First-principles data

According to hybrid DFT (HSE06), calcium metagermanate perovskite in Pnma (temperature: 300) has a lattice thermal conductivity along c at 300 K by the Boltzmann equation in HSE06 of 9.44 W/(m K).
At the hybrid DFT (HSE06) level, monoclinic barium gallate in P2_1/m (temperature: 300) shows a lattice thermal conductivity along c at 300 K by the Boltzmann equation in HSE06 of 3.45 W/(m K).